DFT results

According to rev-vdW-DF2, the band of the bend of SiH bonded to three Si (2 modes per cell) at the reacting site after the step SiH4(g) → SiH3* + H* (at neighbouring atoms of two dimers in one row (bare Si and bare Ge)) on clean Si(001)-2×1 (2.4 nm² cell) (remark: not checked against measurements; the product may have lower forms) has an absolute IR intensity A per cell (E-field perpendicular to the surface) of 0.0 km/mol.